DFT results

Within LDA, ordered ZrPtGe0.5Sn0.5 in R3m is found to have a m_e* of 0.98 m0.
ordered Cd0.6Mg0.4Se0.2Te0.8 in I-4m2 was studied in r2SCAN+rVV10, where its m_e* equals 0.13 m0.
Within PBEsol, Na2ZnSnSe2S2 in C2 is found to have a m_e* of 0.20 m0.
Within r2SCAN, AuMgCsSe2 in Cmme is found to have a m_e* of 0.42 m0.
ZnSn2PbS4 in Cm was studied in HSEsol (remark: doubtful), where its m_e* equals 0.36 m0.
ZnCa2H3O3F3 in Cm was studied in TASK, where its m_e* equals 0.62 m0.
Within r2SCAN+D3(BJ), ordered MgGeP0.5Sb1.5 in C2 (remark: doubtful) is found to have a m_e* of 0.29 m0.
AlIn5P4As2 in P3m1 was studied in r2SCAN, where its m_e* equals 0.07 m0.
Within AK13, Cu2O3 in Fdd2 is found to have a m_e* of 1.22 m0.
Cd5OS4 in I-4m2 was studied in r2SCAN, where its m_e* equals 0.14 m0.
Within PBEsol, HgPb3Se2Te2 in R-3m (remark: doubtful: the gap is so narrow that the bands may be inverted) is found to have a m_e* of 0.16 m0.
Within r2SCAN, AlB3As2P2 in Fmm2 is found to have a m_e* of 0.33 m0.